Calculations on the P21/c monoclinic phase of ZrO2 with Be dopants at 9.38% of cation sites and charge-neutralizing O vacancies at 4.69% of sites (zero external stress, random alloy modelled by one Zr29Be3O61 SQS) with DFT (LDA) (remark: not checked against measurements; a more distorted form of the stress-free polar phase is lower) yield an energy difference from the polar Pca2_1 phase, E − E(Pca2_1) of -51.3 meV per formula unit.
With r²SCAN+rVV10, we obtain for the P21/c monoclinic phase of Hf0.5Zr0.5O2 with Ga dopants at 6.25% of cation sites and charge-neutralizing O vacancies at 1.56% of sites (zero external stress, random alloy modelled by one Hf15Zr15Ga2O63 SQS) (remark: not checked against measurements) an energy difference from the polar Pca2_1 phase, E − E(Pca2_1) of -33.6 meV per formula unit.
Calculations on tetragonal (P42/nmc) HfO2 with Al on 6.25% of the cation sites, compensating vacancies on 1.56% of the O sites and uncompensated vacancies on 1.56% of the O sites (stress-free, one quasi-random Hf30Al2O62 cell) with DFT-PBEsol (remark: the same calculation in r2SCAN+rVV10 missed its lab check; the tetragonal cell is distorted, and is tetragonal only on average) yield an energy difference from the polar Pca2_1 phase, E − E(Pca2_1) of 29.7 meV per formula unit.
Calculations on tetragonal (P42/nmc) HfO2 with Yb on 18.8% of the cation sites and compensating vacancies on 4.69% of the O sites (stress-free, one quasi-random Hf26Yb6O61 cell) with r²SCAN+rVV10 (remark: this method missed its lab check; the polar phase is strongly distorted; a more distorted form of the stress-free polar phase is lower; the tetragonal cell is distorted, and is tetragonal only on average; nearer to cubic than to tetragonal) yield an energy difference from the polar Pca2_1 phase, E − E(Pca2_1) of -40.7 meV per formula unit.
Calculations on monoclinic (P21/c) Hf0.5Zr0.5O2 with N on 3.12% of the anion sites and compensating vacancies on 1.56% of the O sites (stress-free, one quasi-random Hf16Zr16O61N2 cell) with HSE06 on r²SCAN+rVV10 geometries (remark: not checked against measurements) yield an energy difference from the polar Pca2_1 phase, E − E(Pca2_1) of -75.9 meV per formula unit.
With DFT-PBEsol, we obtain for co-substituted antipolar Pbca-ZrO2 with Ta at a cation fraction of 12.5% and N at an anion fraction of 6.25% (zero external stress, random alloy modelled by one Zr28Ta4O60N4 SQS) (remark: not checked against measurements) an energy difference from the polar Pca2_1 phase, E − E(Pca2_1) of -5.9 meV per formula unit.
Calculations on antipolar orthorhombic (Pbca) ZrO2 doped with 9.38 cat.% Ti (zero external stress, random alloy modelled by one Zr29Ti3O64 SQS) with r²SCAN+rVV10 (remark: not checked against measurements) yield an energy difference from the polar Pca2_1 phase, E − E(Pca2_1) of -6.2 meV per formula unit.
With r²SCAN+rVV10, we obtain for non-polar orthorhombic (Pbcn) Hf0.75Zr0.25O2 with uncompensated vacancies on 1.56% of the O sites (zero external stress, random alloy modelled by one Hf24Zr8O63 SQS) (remark: not checked against measurements) an energy difference from the polar Pca2_1 phase, E − E(Pca2_1) of 94.1 meV per formula unit.